{"compound": "Ni3Si", "space_group": "Pm-3m", "method": "OFR2", "isotropic shear modulus [GPa]": 117, "isotropic Young's modulus [GPa]": 303, "isotropic Poisson's ratio": 0.291, "elastic constant C11 [GPa]": 353, "elastic constant C12 [GPa]": 186, "elastic constant C13 [GPa]": 186, "measured": "Young's modulus = 139.3 GPa"}
{"compound": "MAX-phase GaNTi2", "method": "rev-vdW-DF2", "isotropic shear modulus [GPa]": 112, "isotropic Young's modulus [GPa]": 274, "isotropic Poisson's ratio": 0.221, "elastic constant C11 [GPa]": 306, "elastic constant C12 [GPa]": 81.6, "elastic constant C13 [GPa]": 103}
{"compound": "alpha-Gd", "method": "vdW-DF-cx", "isotropic shear modulus [GPa]": 23.8, "isotropic Young's modulus [GPa]": 59.0, "isotropic Poisson's ratio": 0.238, "elastic constant C11 [GPa]": 73.8, "elastic constant C12 [GPa]": 25.3, "elastic constant C13 [GPa]": 16.2, "measured": "shear modulus = 22.36 GPa (hcp), Young's modulus = 56 GPa, Poisson's ratio = 0.26 (hcp), C11 = 66.67 GPa (hexagonal, single crystal, 298 K), C12 = 25.59 GPa (single crystal, 300 K), C13 = 21.3 GPa (α, hcp, single crystal, 298 K, adiabatic)"}